Relaxed structures from a DFT study of Si on P's site at the P core of the 90° Shockley partial in GaP (F-43m)

They can include metastable forms and reference structures, such as a clean host or a free molecule. Learned potentials proposed many of the starting structures, and made any amorphous part.

The defect in the dipole's cell (Ga288P287Si, charge -1), relaxed in r2SCAN:
576
Lattice="18.8726 -18.9398 0.0166 21.1277 18.9398 -0.0294 0 0 15.4207" pbc="T T T"
Ga 21.845 -15.376 0.011
P 15.071 -13.01 0.011
P 21.749 -13.014 0.007
Ga 17.305 -12.22 0.011
P 10.558 -9.852 0.021
P 17.276 -9.854 0.008
Ga 19.509 -9.07 0.006
P 19.545 -6.706 0.006
Ga 28.382 -5.956 0.009
Ga 8.264 -5.872 0.016
Ga 21.776 -5.915 0.001
P 28.43 -3.588 0.028
P 34.845 -3.647 -0.001
P 8.175 -3.513 0.012
P 21.884 -3.55 0.008
Ga 3.654 -2.751 0.013
Ga 17.499 -2.756 -0.001
Ga 24.115 -2.756 -0.005
P 17.84 -0.407 -0.001
Ga 1.046 0.4 0.015
Ga 7.591 0.393 0.048
P 34.077 2.717 0.005
P 20.341 2.759 -0.005
P 13.816 2.883 -0.009
Ga 16.008 3.605 -0.001
Ga 22.582 3.562 -0.008
Ga 36.302 3.566 -0.011
P 16.075 5.948 0.005
P 22.685 5.924 -0.003
P 29.43 5.875 0.036
Ga 18.28 6.721 -0.002
Ga 24.924 6.708 0.002
Ga 31.676 6.695 0.001
P 11.673 9.035 -0.005
P 18.296 9.074 0.002
P 24.955 9.075 -0.001
Ga 13.876 9.812 0.027
Ga 20.504 9.869 -0.006
Ga 27.191 9.87 0.01
P 20.463 12.23 -0.01
P 27.164 12.239 -0.006
Ga 16.044 12.943 -0.005
Ga 22.676 13.023 -0.012
P 22.566 15.384 -0.022
Ga 18.129 16.15 -0.016
P 3.294 -0.398 0.068
Ga 29.414 3.485 0.092
P 13.849 12.157 0.067
Ga 30.653 -2.901 0.22
Ga 13.392 0.584 0.231
P 31.26 -0.6 0.751
Ga 11.166 0.582 1.291
P 33.326 -0.6 1.642
P 11.772 -3.426 1.787
P 10.555 2.827 1.824
P 16.32 -16.168 1.936
Ga 18.539 -15.368 1.939
P 18.428 -13.01 1.936
P 25.042 -12.981 1.912
Ga 13.912 -12.25 1.94
Ga 20.647 -12.222 1.934
P 13.909 -9.864 1.934
P 20.615 -9.862 1.931
P 27.22 -9.86 1.913
Ga 16.155 -9.067 1.938
Ga 22.831 -9.067 1.929
Ga 29.442 -9.14 1.927
P 29.43 -6.807 1.932
P 16.195 -6.695 1.941
P 22.86 -6.71 1.928
P 9.45 -6.626 1.939
Ga 18.444 -5.914 1.935
Ga 25.08 -5.935 1.922
Ga 11.711 -5.811 1.873
P 25.167 -3.572 1.921
P 4.824 -3.525 1.948
P 18.565 -3.548 1.941
Ga 33.748 -2.924 1.932
Ga 27.387 -2.826 1.941
Ga 14.124 -2.697 1.902
Ga 20.813 -2.749 1.928
P 27.706 -0.459 1.865
P 21.149 -0.395 1.907
Ga 23.416 0.405 1.853
Ga 37.749 0.412 1.894
P 4.071 2.765 1.921
P 17.047 2.758 1.926
P 23.701 2.762 1.911
Ga 32.832 3.436 1.933
Ga 25.98 3.53 1.919
Ga 6.242 3.612 1.889
Ga 19.26 3.555 1.925
Ga 12.72 3.664 1.899
P 32.791 5.842 1.92
P 19.363 5.917 1.925
P 26.054 5.906 1.926
P 12.768 5.989 1.927
Ga 8.371 6.742 1.872
Ga 14.981 6.714 1.934
Ga 21.581 6.717 1.925
P 14.986 9.056 1.95
P 21.614 9.081 1.924
P 28.334 9.073 1.939
Ga 17.187 9.843 1.932
Ga 23.838 9.878 1.924
P 17.149 12.197 1.931
P 23.81 12.244 1.918
Ga 19.344 13.002 1.92
Ga 26.039 13.05 1.924
P 19.238 15.362 1.911
Ga 21.427 16.171 1.906
P 21.102 18.532 1.906
Ga 9.439 -9.021 1.953
Ga 31.625 -6.057 2.038
Ga 7.057 -2.68 1.979
P 14.641 -0.385 1.975
Ga 4.446 0.409 1.978
Ga 16.839 0.394 1.95
Ga 28.309 6.682 1.967
P 6.732 -0.326 2.099
P 30.488 2.658 2.069
P 31.586 -3.717 2.173
Ga 29.858 0.362 2.379
P 11.319 -0.35 3.521
Ga 26.603 0.385 3.744
Ga 34.29 0.384 3.716
Ga 26.121 -9.11 3.847
P 12.812 -6.63 3.834
P 21.891 -3.555 3.85
Ga 24.121 -2.769 3.845
Ga 10.757 -2.641 3.768
P 24.395 -0.407 3.819
P 36.591 -0.414 3.761
Ga 1.069 0.406 3.84
P 34.046 2.737 3.839
P 13.748 2.758 3.813
P 20.352 2.762 3.85
P 7.283 2.888 3.837
Ga 15.955 3.541 3.848
Ga 22.593 3.56 3.841
Ga 36.295 3.553 3.826
Ga 9.481 3.656 3.768
P 22.696 5.928 3.848
P 9.468 5.995 3.794
Ga 11.674 6.742 3.849
Ga 24.935 6.723 3.849
P 24.975 9.098 3.848
P 20.457 12.216 3.847
P 27.219 12.297 3.847
Ga 22.669 13.014 3.844
P 22.555 15.373 3.833
Ga 18.121 16.169 3.826
P 19.648 -16.173 3.865
Ga 21.855 -15.375 3.868
P 15.067 -13.022 3.862
P 21.746 -13.019 3.861
Ga 17.302 -12.228 3.862
Ga 23.952 -12.226 3.855
P 10.558 -9.862 3.874
P 17.278 -9.863 3.86
P 23.911 -9.875 3.855
Ga 19.51 -9.075 3.858
Ga 12.792 -9.023 3.854
P 26.118 -6.77 3.854
P 19.549 -6.713 3.857
Ga 28.341 -6.091 3.862
Ga 15.08 -5.873 3.865
Ga 21.776 -5.916 3.854
Ga 8.337 -5.766 3.872
P 28.329 -3.77 3.852
P 34.839 -3.622 3.876
P 15.175 -3.503 3.873
P 8.358 -3.354 3.874
Ga 3.635 -2.761 3.865
Ga 17.465 -2.739 3.864
P 3.297 -0.402 3.862
P 17.831 -0.392 3.913
Ga 13.532 0.382 3.886
Ga 20.088 0.403 3.864
P 27.073 2.721 3.871
P 16.049 5.902 3.858
P 29.425 5.862 3.92
Ga 18.259 6.692 3.853
Ga 31.676 6.68 3.857
P 11.666 9.076 3.856
P 18.287 9.05 3.854
Ga 13.885 9.802 3.884
Ga 20.495 9.855 3.852
Ga 27.216 9.909 3.859
P 13.867 12.138 3.925
Ga 16.045 12.959 3.865
Ga 29.399 3.47 3.988
Ga 30.444 -2.927 4.107
Ga 7.728 0.582 4.098
P 29.875 -0.614 4.649
Ga 9.948 0.575 5.162
P 27.799 -0.603 5.512
P 33.415 -0.468 5.692
Ga 37.724 0.401 5.7
P 10.523 2.82 5.678
Ga 12.727 3.569 5.746
Ga 8.375 6.734 5.738
P 21.114 18.542 5.733
P 16.298 -16.176 5.785
Ga 18.525 -15.379 5.79
P 18.419 -13.018 5.792
P 25.041 -12.98 5.795
Ga 13.944 -12.213 5.79
Ga 20.641 -12.23 5.79
P 20.607 -9.869 5.788
P 27.222 -9.862 5.776
P 13.925 -9.84 5.779
Ga 16.168 -9.059 5.785
Ga 22.823 -9.076 5.782
Ga 29.438 -9.119 5.802
Ga 9.439 -9.025 5.801
P 29.428 -6.783 5.814
P 16.207 -6.695 5.78
P 22.848 -6.721 5.784
P 9.448 -6.631 5.798
Ga 25.067 -5.961 5.786
Ga 18.452 -5.914 5.783
Ga 11.707 -5.815 5.78
P 4.801 -3.551 5.785
P 18.575 -3.554 5.777
P 25.133 -3.607 5.781
P 11.759 -3.425 5.778
Ga 27.349 -2.919 5.76
Ga 20.82 -2.754 5.775
Ga 33.728 -2.836 5.789
Ga 7.019 -2.695 5.783
Ga 14.083 -2.677 5.824
P 21.158 -0.401 5.784
Ga 4.291 0.4 5.821
Ga 16.686 0.402 5.833
Ga 23.39 0.417 5.766
P 4.065 2.768 5.783
P 17.027 2.755 5.782
P 23.683 2.772 5.777
Ga 19.254 3.545 5.776
Ga 32.915 3.541 5.806
Ga 6.245 3.613 5.787
Ga 25.945 3.563 5.77
P 12.756 5.922 5.759
P 19.359 5.91 5.78
P 26.042 5.928 5.782
P 32.84 5.911 5.782
Ga 14.964 6.69 5.787
Ga 21.58 6.707 5.776
Ga 28.296 6.705 5.821
P 14.981 9.038 5.807
P 21.611 9.072 5.778
P 28.329 9.088 5.793
Ga 17.185 9.826 5.782
Ga 23.836 9.865 5.777
P 17.155 12.178 5.78
P 23.802 12.229 5.77
Ga 19.344 13.006 5.772
Ga 26.028 13.031 5.769
P 19.238 15.371 5.754
Ga 21.43 16.178 5.757
Ga 31.634 -6.046 5.867
P 6.479 -0.381 5.856
P 14.39 -0.327 5.942
P 30.682 2.702 5.929
P 31.602 -3.704 5.956
Ga 31.276 0.4 6.243
P 9.794 -0.373 7.371
Ga 10.401 -2.664 7.617
P 24.548 -0.406 7.629
Ga 26.853 0.406 7.581
Ga 34.528 0.37 7.574
Ga 9.496 3.625 7.623
P 19.638 -16.175 7.72
Ga 21.845 -15.376 7.722
P 15.07 -13.012 7.721
P 21.749 -13.014 7.718
Ga 17.304 -12.22 7.721
Ga 23.947 -12.188 7.711
P 10.558 -9.853 7.731
P 17.276 -9.855 7.718
P 23.923 -9.839 7.711
Ga 19.508 -9.07 7.716
Ga 26.142 -9.068 7.705
Ga 12.801 -9.047 7.71
P 12.841 -6.67 7.688
P 19.544 -6.707 7.715
P 26.162 -6.716 7.715
Ga 28.381 -5.956 7.743
Ga 8.264 -5.872 7.727
Ga 15.102 -5.899 7.711
Ga 21.775 -5.916 7.714
P 21.884 -3.551 7.702
P 28.428 -3.587 7.717
P 34.846 -3.65 7.692
P 8.175 -3.513 7.723
P 15.228 -3.54 7.706
Ga 3.654 -2.751 7.724
Ga 17.499 -2.756 7.711
Ga 24.114 -2.759 7.7
P 17.839 -0.407 7.711
P 36.736 -0.422 7.659
Ga 1.046 0.4 7.725
Ga 20.072 0.402 7.695
P 34.075 2.715 7.715
P 7.334 2.775 7.693
P 20.341 2.759 7.707
P 27.109 2.753 7.669
P 13.816 2.883 7.702
Ga 16.008 3.605 7.71
Ga 22.581 3.562 7.705
Ga 36.3 3.564 7.699
P 16.075 5.948 7.716
P 22.685 5.924 7.709
P 29.431 5.871 7.744
P 9.464 5.964 7.658
Ga 11.678 6.7 7.683
Ga 18.28 6.721 7.709
Ga 24.924 6.709 7.714
Ga 31.676 6.693 7.712
P 11.674 9.033 7.691
P 18.296 9.074 7.714
P 24.955 9.076 7.71
Ga 13.877 9.81 7.734
Ga 20.504 9.869 7.705
Ga 27.191 9.87 7.721
P 20.463 12.229 7.701
P 27.164 12.239 7.705
Ga 16.045 12.941 7.701
Ga 22.676 13.023 7.699
P 22.566 15.383 7.688
Ga 18.129 16.149 7.684
P 3.294 -0.398 7.777
Ga 7.592 0.392 7.758
Ga 29.415 3.48 7.802
P 13.85 12.155 7.78
Ga 13.392 0.584 7.942
Ga 30.652 -2.907 7.951
P 31.257 -0.605 8.471
Ga 11.166 0.583 9.002
P 33.328 -0.607 9.353
P 11.773 -3.426 9.498
P 10.555 2.827 9.534
P 16.318 -16.169 9.646
Ga 18.537 -15.37 9.649
P 18.426 -13.012 9.646
P 25.041 -12.985 9.623
Ga 20.645 -12.224 9.644
P 13.909 -9.863 9.644
P 20.613 -9.864 9.641
P 27.219 -9.866 9.626
Ga 29.446 -9.153 9.628
Ga 16.155 -9.067 9.648
Ga 22.828 -9.067 9.641
P 29.433 -6.835 9.642
P 22.861 -6.711 9.638
P 9.45 -6.626 9.649
Ga 18.445 -5.914 9.645
Ga 25.082 -5.929 9.645
Ga 11.711 -5.811 9.584
P 25.159 -3.566 9.612
P 18.572 -3.549 9.649
Ga 33.759 -2.934 9.628
Ga 20.823 -2.752 9.636
Ga 14.126 -2.697 9.614
P 21.152 -0.397 9.616
P 27.701 -0.446 9.56
Ga 23.42 0.402 9.568
Ga 37.746 0.411 9.605
P 4.07 2.763 9.631
P 17.047 2.759 9.637
P 23.703 2.76 9.621
Ga 32.829 3.435 9.644
Ga 25.983 3.527 9.631
Ga 6.241 3.61 9.599
Ga 19.261 3.555 9.638
Ga 12.719 3.666 9.608
P 32.792 5.842 9.631
P 19.363 5.917 9.637
P 26.055 5.903 9.635
P 12.765 5.992 9.634
Ga 8.369 6.739 9.582
Ga 14.979 6.716 9.644
Ga 21.581 6.717 9.637
P 21.613 9.081 9.635
P 28.335 9.072 9.649
Ga 17.184 9.845 9.642
Ga 23.838 9.877 9.636
P 17.145 12.198 9.642
P 23.809 12.243 9.63
Ga 19.341 13.002 9.63
Ga 26.038 13.049 9.634
P 19.233 15.362 9.617
Ga 21.423 16.17 9.614
P 21.1 18.531 9.615
Ga 13.911 -12.25 9.65
Ga 9.44 -9.021 9.663
P 16.196 -6.695 9.651
Ga 31.616 -6.054 9.749
P 4.823 -3.526 9.659
Ga 27.388 -2.817 9.654
Ga 7.056 -2.681 9.69
P 14.641 -0.383 9.687
Ga 4.445 0.408 9.689
Ga 16.84 0.394 9.662
Ga 28.311 6.68 9.677
P 14.983 9.058 9.661
P 6.732 -0.327 9.809
P 30.488 2.656 9.778
P 31.61 -3.718 9.887
Ga 29.849 0.359 10.104
P 11.319 -0.349 11.231
Ga 34.288 0.382 11.426
P 12.814 -6.629 11.544
Si 28.319 -3.785 11.549
Ga 10.758 -2.64 11.478
P 24.403 -0.412 11.529
P 36.589 -0.414 11.472
Ga 26.615 0.377 11.46
P 34.045 2.737 11.549
P 13.746 2.762 11.523
P 7.282 2.887 11.547
Ga 36.293 3.552 11.536
Ga 9.48 3.656 11.479
P 9.467 5.993 11.505
P 22.55 15.373 11.544
Ga 18.12 16.168 11.537
P 19.644 -16.177 11.575
Ga 21.851 -15.381 11.578
P 15.066 -13.022 11.573
P 21.74 -13.026 11.572
Ga 17.302 -12.228 11.572
Ga 23.944 -12.236 11.565
P 10.559 -9.861 11.584
P 17.278 -9.864 11.57
P 23.899 -9.89 11.565
Ga 19.51 -9.075 11.569
Ga 26.105 -9.121 11.557
Ga 12.793 -9.022 11.564
P 26.115 -6.797 11.563
P 19.55 -6.713 11.567
Ga 28.337 -6.092 11.566
Ga 15.083 -5.872 11.576
Ga 21.778 -5.917 11.564
Ga 8.337 -5.766 11.583
P 21.898 -3.556 11.56
P 34.84 -3.619 11.587
P 15.181 -3.502 11.584
P 8.357 -3.354 11.585
Ga 3.632 -2.762 11.575
Ga 24.134 -2.776 11.554
Ga 17.474 -2.74 11.574
P 3.295 -0.404 11.573
P 17.835 -0.392 11.623
Ga 1.067 0.403 11.551
Ga 13.531 0.385 11.596
Ga 20.093 0.4 11.575
P 27.078 2.718 11.582
P 20.355 2.76 11.56
Ga 15.954 3.543 11.559
Ga 22.597 3.557 11.553
P 16.046 5.904 11.569
P 22.698 5.925 11.558
P 29.426 5.864 11.629
Ga 11.673 6.742 11.56
Ga 18.257 6.693 11.564
Ga 24.937 6.718 11.56
Ga 31.677 6.682 11.566
P 11.664 9.073 11.567
P 18.284 9.052 11.565
P 24.976 9.094 11.559
Ga 13.88 9.806 11.596
Ga 20.492 9.856 11.563
Ga 27.217 9.907 11.569
P 13.862 12.14 11.637
P 20.454 12.217 11.557
P 27.218 12.295 11.557
Ga 16.039 12.962 11.576
Ga 22.666 13.013 11.554
Ga 29.401 3.471 11.698
Ga 30.434 -2.945 11.824
Ga 7.727 0.581 11.808
P 29.882 -0.61 12.371
Ga 9.947 0.576 12.872
P 27.801 -0.603 13.237
P 33.414 -0.464 13.405
Ga 37.723 0.4 13.41
P 10.522 2.821 13.39
Ga 8.373 6.733 13.449
P 21.113 18.541 13.444
P 16.297 -16.176 13.496
Ga 18.524 -15.38 13.501
P 18.418 -13.019 13.502
P 25.039 -12.983 13.505
Ga 13.947 -12.209 13.501
Ga 20.639 -12.231 13.501
P 20.606 -9.87 13.499
P 27.221 -9.866 13.484
P 13.927 -9.837 13.489
Ga 16.17 -9.058 13.496
Ga 22.821 -9.076 13.49
Ga 29.44 -9.126 13.521
Ga 9.44 -9.025 13.511
P 29.429 -6.804 13.519
P 16.209 -6.694 13.491
P 22.849 -6.722 13.494
P 9.449 -6.63 13.508
Ga 25.07 -5.953 13.482
Ga 18.455 -5.914 13.493
Ga 11.707 -5.814 13.49
P 4.8 -3.552 13.495
P 18.583 -3.554 13.489
P 25.123 -3.599 13.509
P 11.76 -3.424 13.488
Ga 27.348 -2.931 13.464
Ga 20.832 -2.756 13.489
Ga 33.739 -2.832 13.509
Ga 7.018 -2.695 13.493
Ga 14.085 -2.677 13.532
P 21.164 -0.403 13.496
Ga 4.29 0.399 13.531
Ga 16.688 0.402 13.542
Ga 23.398 0.412 13.475
P 4.064 2.766 13.493
P 17.027 2.756 13.492
P 23.688 2.768 13.489
Ga 19.255 3.544 13.484
Ga 32.919 3.549 13.517
Ga 6.244 3.611 13.497
Ga 12.726 3.572 13.458
Ga 25.952 3.554 13.484
P 12.754 5.926 13.473
P 19.358 5.91 13.49
P 26.045 5.922 13.495
P 32.843 5.917 13.492
Ga 14.962 6.693 13.499
Ga 21.58 6.707 13.485
Ga 28.297 6.705 13.53
P 14.977 9.04 13.518
P 21.61 9.071 13.487
P 28.329 9.088 13.504
Ga 17.182 9.829 13.493
Ga 23.835 9.864 13.486
P 17.151 12.181 13.492
P 23.801 12.229 13.48
Ga 19.341 13.007 13.483
Ga 26.028 13.03 13.479
P 19.233 15.371 13.469
Ga 21.426 16.177 13.47
Ga 31.622 -6.039 13.576
P 6.478 -0.381 13.566
P 30.687 2.719 13.644
P 31.625 -3.697 13.667
P 14.391 -0.326 13.652
Ga 31.272 0.418 13.943
P 9.794 -0.373 15.081
Ga 10.401 -2.665 15.326
P 24.555 -0.406 15.344
Ga 26.869 0.392 15.28
Ga 34.53 0.373 15.281
Ga 9.496 3.625 15.334
P 19.638 -16.175 15.431
Ga 23.947 -12.187 15.42
P 23.924 -9.838 15.42
Ga 26.142 -9.067 15.408
Ga 12.802 -9.046 15.421
P 12.842 -6.669 15.398
P 26.162 -6.714 15.417
Ga 15.102 -5.899 15.421
P 15.228 -3.54 15.415
P 36.737 -0.421 15.371
Ga 20.072 0.402 15.403
P 27.113 2.745 15.392
P 7.334 2.775 15.404
P 9.464 5.965 15.37
Ga 11.678 6.702 15.402
